{"formula": "YPtIn6", "sg": "P4/mmm", "xc": "DFT-r2SCAN", "ħω_p (intraband, unscreened) [eV]": 4.13, "lowest unscreened intraband plasma energy over electric-field directions [eV]": 3.55, "energy of the lowest-lying plasmon [eV]": 12.14, "plasmonic FOM (−Re ε/Im ε) at 633 nm": 0.11, "solar energy absorption of an opaque layer [%]": 34, "visible light transmittance of a 10 nm film [%]": 15}
{"formula": "NaCaLuH6", "sg": "P-6", "xc": "r²SCAN shifted to the HSE06 gap", "static refractive index n(0)": 1.99, "ε_∞": 3.97, "optical constant n at 589 nm": 2.06, "long-wavelength birefringence": 0.007, "optical anisotropy Δn (589 nm)": 0.000, "Abbe number V_d": 21}
{"formula": "Tb6OsI10", "sg": "P-1", "case": "osmium-189 Mössbauer spectra", "xc": "r²SCAN+rVV10", "Os IS (vs. 189Ir source) [mm/s]": -2.91}
{"formula": "Cu4Au5Al", "sg": "P4/mmm", "xc": "DFT-r2SCAN", "plasma frequency ω_p [eV]": 7.25, "Fermi velocity v_F (rms) [×10⁵ m/s]": 10.3, "bulk resistivity × electron mean free path [×10⁻¹⁶ Ω m²]": 10.1, "minimum plasma energy ħω_p [eV]": 7.02, "maximum Drude plasma frequency [eV]": 7.37, "best-axis ρλ [×10⁻¹⁶ Ω m²]": 9.42}